Simulation summary

the •Si≡Si3 defect near the HfSiO$_{4}$/Si(001) interface (0.6 Å into the Si from interface 1, the upper (001) face of Si against HfSiO4, total charge 0, reaction: Si• + H2S → Si-SH + H) was studied in LC-ωPBE (remark: one path at one site in one model; a route with other bond changes is lower; the released atom ends up bonded, not free; an end point may not be fully relaxed; more than one step, with one saddle converged; not checked against measurements), where its apparent activation energy relative to the separated neutral dangling bond and gas-phase H$_{2}$S equals 1.44 eV.